KS9 [C2/c, No. 15]; r2SCAN+rVV10; ρ_calc: 1.99 g/cm³; formation energy ΔE_cp relative to the most competing phases: 28 meV per atom; cohesive energy per atom: 3.09 eV atom⁻¹
Y2AlGe [P21/m, No. 11]; DFT-r2SCAN; ρ_calc: 4.82 g/cm³; formation energy ΔE_cp relative to the most competing phases: 32 meV per atom; cohesive energy per atom: 4.72 eV atom⁻¹; density of states at the Fermi level: 0.53 per eV per atom
Ba3Cr2O8 [C2, No. 5]; r2SCAN+U; ρ_calc: 5.24 g/cm³; formation energy ΔE_cp relative to the most competing phases: -34 meV per atom; vs expt.: Ba3Cr2O8 (hexagonal, R-3m): density = 5.25 g/cm³ (298 K)
Ag9Ta8O24 [R-3, No. 148]; DFT-r2SCAN; ρ_calc: 8.30 g/cm³; formation energy ΔE_cp relative to the most competing phases: 77 meV per atom; cohesive energy per atom: 5.95 eV atom⁻¹; density of states at the Fermi level: 0.11 per eV per atom
NiTiF8 [Imm2, No. 44]; r2SCAN+rVV10; ρ_calc: 3.79 g/cm³; formation energy ΔE_cp relative to the most competing phases: 6 meV per atom; cohesive energy per atom: 4.32 eV atom⁻¹
SrCa2Cu2ZnSi3 [Cmcm, No. 63]; DFT (LDA); ρ_calc: 4.08 g/cm³; formation energy ΔE_cp relative to the most competing phases: 43 meV per atom; density of states at the Fermi level: 0.38 per eV per atom
MnMoN2 [Pbcm]; DFT-r2SCAN; ρ_calc: 7.39 g/cm³; formation energy ΔE_cp relative to the most competing phases: 11 meV per atom; cohesive energy per atom: 5.24 eV atom⁻¹
Mg5PtV12O36 [C2/m], no spin; DFT-r2SCAN; ρ_calc: 4.18 g/cm³; cohesive energy per atom: 5.74 eV atom⁻¹
ZnSBr2 [C2, No. 5]; DFT-r2SCAN; ρ_calc: 3.40 g/cm³; formation energy ΔE_cp relative to the most competing phases: 16 meV per atom; cohesive energy per atom: 2.53 eV atom⁻¹
Zr2NiGe2PS [P4/nmm]; DFT-r2SCAN; ρ_calc: 6.54 g/cm³; formation energy ΔE_cp relative to the most competing phases: 29 meV per atom; cohesive energy per atom: 5.38 eV atom⁻¹; density of states at the Fermi level: 0.40 per eV per atom
Bi2SbTe3 [P-3m1, No. 164]; r2SCAN+D4; ρ_calc: 7.40 g/cm³; formation energy ΔE_cp relative to the most competing phases: 8 meV per atom; density of states at the Fermi level: 0.02 per eV per atom
NaBa2ReO6 [Fm-3m, No. 225]; DFT-r2SCAN; ρ_calc: 6.75 g/cm³; formation energy ΔE_cp relative to the most competing phases: -100 meV per atom; cohesive energy per atom: 5.50 eV atom⁻¹
Ni26Pt4Au2GaGe30B [Pm]; DFT-r2SCAN; ρ_calc: 9.28 g/cm³; cohesive energy per atom: 4.56 eV atom⁻¹; density of states at the Fermi level: 0.275 per eV per atom
SrPb2NdGaTi3O12 [P1, No. 1]; DFT-r2SCAN; ρ_calc: 7.24 g/cm³; formation energy ΔE_cp relative to the most competing phases: 22 meV per atom
SrCu2Si2 [I4/mmm]; DFT-r2SCAN; ρ_calc: 5.22 g/cm³; formation energy ΔE_cp relative to the most competing phases: 16 meV per atom; cohesive energy per atom: 4.16 eV atom⁻¹; density of states at the Fermi level: 0.31 per eV per atom
DyNi4As2 [P42/mnm, No. 136]; DFT-r2SCAN; ρ_calc: 9.40 g/cm³; formation energy ΔE_cp relative to the most competing phases: 5 meV per atom; density of states at the Fermi level: 0.72 per eV per atom
Y2Se3 [P-3m1, No. 164]; r2SCAN+rVV10; ρ_calc: 4.82 g/cm³; formation energy ΔE_cp relative to the most competing phases: 83 meV per atom; cohesive energy per atom: 5.46 eV atom⁻¹; vs expt.: Y2Se3 (Fddd): density = 5.13 g/cm³
Re3MnIr4 [Pmma, No. 51]; DFT-r2SCAN; ρ_calc: 20.26 g/cm³; formation energy ΔE_cp relative to the most competing phases: 16 meV per atom; cohesive energy per atom: 7.13 eV atom⁻¹; density of states at the Fermi level: 0.47 per eV per atom
Mg4Te3Se [I-42m, No. 121]; r2SCAN+rVV10; ρ_calc: 3.70 g/cm³; formation energy ΔE_cp relative to the most competing phases: 15 meV per atom; cohesive energy per atom: 3.31 eV atom⁻¹
Cu3Au-type ScPt3; MS2; ρ_calc: 16.96 g/cm³; density of states at the Fermi level: 0.69 per eV per atom
InPO3 [P21, No. 4]; vdW-DF3-opt2; ρ_calc: 4.07 g/cm³; formation energy ΔE_cp relative to the most competing phases: 92 meV per atom
Sc2TeS2 [Fdd2, No. 43]; DFT-r2SCAN; ρ_calc: 3.88 g/cm³; formation energy ΔE_cp relative to the most competing phases: 55 meV per atom; cohesive energy per atom: 5.14 eV atom⁻¹
InAlSiO5 [Pnma, No. 62]; DFT-r2SCAN; ρ_calc: 4.54 g/cm³; formation energy ΔE_cp relative to the most competing phases: 85 meV per atom; cohesive energy per atom: 5.78 eV atom⁻¹
Hf2N2Te [P42/nmc, No. 137]; DFT-r2SCAN; ρ_calc: 8.90 g/cm³; formation energy ΔE_cp relative to the most competing phases: -40 meV per atom; cohesive energy per atom: 6.60 eV atom⁻¹
Bi3NbO8 [P-1]; DFT-r2SCAN; ρ_calc: 8.12 g/cm³; formation energy ΔE_cp relative to the most competing phases: 17 meV per atom; cohesive energy per atom: 4.69 eV atom⁻¹
Zn2Al4Cr3Te12 [C2/m]; r2SCAN+rVV10; ρ_calc: 5.19 g/cm³; formation energy ΔE_cp relative to the most competing phases: 9 meV per atom; cohesive energy per atom: 3.35 eV atom⁻¹; density of states at the Fermi level: 0.33 per eV per atom
Rb3Mg2Cl7 [I4/mmm]; DFT-r2SCAN; ρ_calc: 2.80 g/cm³; formation energy ΔE_cp relative to the most competing phases: 0 meV per atom; cohesive energy per atom: 3.47 eV atom⁻¹
Cs2CeO3 [Cmc21, No. 36]; DFT-r2SCAN; ρ_calc: 5.22 g/cm³; formation energy ΔE_cp relative to the most competing phases: -37 meV per atom; cohesive energy per atom: 4.83 eV atom⁻¹
K2Hf6N3S6 [P-31m]; DFT-r2SCAN; ρ_calc: 7.24 g/cm³; formation energy ΔE_cp relative to the most competing phases: 52 meV per atom; cohesive energy per atom: 6.02 eV atom⁻¹; density of states at the Fermi level: 0.17 per eV per atom
SrCaCuSF3 [P4/nmm]; DFT-r2SCAN; ρ_calc: 4.30 g/cm³; formation energy ΔE_cp relative to the most competing phases: 38 meV per atom; cohesive energy per atom: 5.01 eV atom⁻¹
Sr2LaV2O7 [Cmcm, No. 63]; DFT-r2SCAN; ρ_calc: 5.79 g/cm³; formation energy ΔE_cp relative to the most competing phases: 1 meV per atom; cohesive energy per atom: 6.22 eV atom⁻¹
LaI2Cl [Cmcm]; r2SCAN+rVV10; ρ_calc: 4.14 g/cm³; formation energy ΔE_cp relative to the most competing phases: 38 meV per atom; cohesive energy per atom: 4.22 eV atom⁻¹